formula  space group  functional  remark  ΔE_mix vs. Fm-3m TaC and Fm-3m VC [meV/atom]
TaVC2  P4/mmm, no. 123  RPA@r²SCAN  -  17.88
Ta3VC4  Pm-3m, no. 221  r²SCAN+rVV10  doubtful: it includes the strain energy of another functional's geometry  26.75